Simulation summary

Q: What does r2SCAN+rVV10 give for the reaction SiHCl3(g) → SiHCl2* + Cl* (dissociative adsorption; SiHCl2 goes to the Sn atom and Cl to the Si atom) at the two atoms of one dimer (bare Si and bare Sn) on Si(001)-(2×1):H surface, apart from the reacting sites (2.36 nm² cell)?
A: The change in activation energy on including ZPE, with the adsorbed state as the initial state is -0.01 eV, the ΔZPE of the transition state relative to the separated reactants is 0.00 eV, the ZPE shift of the initial-state adsorption energy (before reaction) is 0.01 eV and the ZPE contribution to the overall reaction energy, from the separated reactants to the product is 0.02 eV.

Task: estimate the ωB97M-V//ωB97X-D3(BJ) result for the unimolecular decomposition RhHF2⁻ → H⁻ + RhF2 in vacuum (remark: not checked against measurements).
Answer: dissociation energy (T = 0 K) 4.23 eV